Simulation summary

At the PET-OMATPES (a learned potential that was trained on r2SCAN), at its own relaxed structure and not DFT's level, AlCl3 [C2/m] shows a formation energy per atom of -1.77 eV atom⁻¹. When it is measured, the formation enthalpy is -704.2 kJ/mol, or -1.825 eV/atom (298.15 K).
At the r2SCAN level, Li2B4O7 [I41cd] shows an elastic constant C33 of 44.2 GPa, an elastic constant C44 of 57.2 GPa and an elastic constant C66 of 57.8 GPa. Experiment gives Li2B4O7 (I41cd) a C33 of 55.4 GPa (tetragonal), a C44 of 57.3 GPa (tetragonal) and a C66 of 46.7 GPa (tetragonal (4mm), single crystal).
According to revTPSS, CsCl-type CsAu [Pm-3m] has a formation energy per atom of -0.07 eV atom⁻¹.
At the r2SCAN level, scheelite-type BaWO4 shows a mean atomic volume of 17.0 Å³/atom.